Calculated properties

## 4-layer stack of BN in Ab Bc Cb Ac stacking, atomic planes listed from the bottom, A/B/C for anions and a/b/c for cations
r2SCAN+rVV10 results
remark: not checked against measurements
V_2 − V_1 (mean electrostatic potential at each layer's atoms, layers numbered from the bottom): 141.6 mV
interlayer charge transfer (electrons moving from layer 1 up to layer 2): -3.28 ×10¹² cm⁻²
V_3 − V_2 (mean electrostatic potential at each layer's atoms, layers numbered from the bottom): 0.0 mV
interlayer charge transfer (electrons moving from layer 2 up to layer 3): 0.00 ×10¹² cm⁻²
V_4 − V_3 (mean electrostatic potential at each layer's atoms, layers numbered from the bottom): -141.6 mV
interlayer charge transfer (electrons moving from layer 3 up to layer 4): 3.28 ×10¹² cm⁻²

## 5-layer stack of WS2 in AbA CaC BcB CaC AbA stacking, atomic planes listed from the bottom, A/B/C for anions and a/b/c for cations
r2SCAN+rVV10 results
remark: not checked against measurements
V_2 − V_1 (mean electrostatic potential at each layer's atoms, layers numbered from the bottom): 60.7 mV
interlayer charge transfer (electrons moving from layer 1 up to layer 2): -1.70 ×10¹² cm⁻²
V_3 − V_2 (mean electrostatic potential at each layer's atoms, layers numbered from the bottom): 55.0 mV
interlayer charge transfer (electrons moving from layer 2 up to layer 3): -1.71 ×10¹² cm⁻²
V_4 − V_3 (mean electrostatic potential at each layer's atoms, layers numbered from the bottom): -55.0 mV
interlayer charge transfer (electrons moving from layer 3 up to layer 4): 1.71 ×10¹² cm⁻²